formula, space group, measured, method, calculated band gap [eV]
CsFeSbCl6, C2, -, HSE06 hybrid DFT, 3.56
TlAg2PdBr8, P2/m, -, HSE06 hybrid DFT, 0.00
Y2PtGe2, C2/m, -, HSE06 hybrid DFT, 0.00
K3HgMn2Cl9, P-3m1, -, HSE06 hybrid DFT, 2.82
Sc5MgIn2, Amm2, -, r2SCAN meta-GGA, 0.00
Ba2GaAsTe5, Pnma, -, HSE06 hybrid DFT, 1.63
C8H16N6NiO4, P21/c, -, r2SCAN+rVV10, 2.35
CaHf15O31, P1, -, HSE06 hybrid DFT, 5.11
RbSi3BO8, C2, -, HSE06 hybrid DFT, 7.04
Mn5P4, I4/m, -, r2SCAN meta-GGA, 0.00
ordered Mg0.75Cd0.25S, P-43m, -, HSE06 hybrid DFT, 3.77
Cu14ZnSi, Amm2, -, r2SCAN meta-GGA, 0.00
Cs2SnBr2Cl2, I4/mmm, -, r2SCAN+rVV10, 1.60
SrCaZr2O6, Cmmm, -, HSE06 hybrid DFT, 4.81
ZnRuTeO6, P42nm, -, HSE06 hybrid DFT, 2.25
CaEuAu2Sb2, P3m1, -, HSE06 hybrid DFT, 0.00
CdSn2F6, P-1, -, r2SCAN+rVV10, 3.18
Cu2MgV2O8, P21/c, -, r2SCAN+U, 2.02
FeCo2AuN, P4/mmm, -, r2SCAN meta-GGA, 0.00
LaGaSi, P63/mmc, -, r2SCAN meta-GGA, 0.00
δ-yttrium(III) sulfide, -, band gap = 2.58 eV (monoclinic), HSE06 hybrid DFT, 2.38
Ti3Pd3GeSi2, P-62m, -, r2SCAN meta-GGA, 0.00
MgZr5P6, C2/m, -, r2SCAN meta-GGA, 0.00
Ta2NiSe6, C2/m, -, HSE06 hybrid DFT, 0.00
PdPt3Ag2, P-3m1, -, r2SCAN meta-GGA, 0.00
TlIn2NpO8, Cmmm, -, HSE06 hybrid DFT, 2.62
potassium nickel(IV) periodate (KNiIO6), P312, -, r2SCAN meta-GGA, 1.77
Ba2Zn2B6O13, P-1, -, HSE06 hybrid DFT, 5.97
C10H12F6O6, P21/c, -, HSE06 hybrid DFT, 7.22
La4Ag3In, R-3m, -, r2SCAN meta-GGA, 0.00
C18H16ClN2OP, P-1, -, HSE06 hybrid DFT, 3.71
Ba2Mg3H10, C2/m, -, HSE06 hybrid DFT, 4.03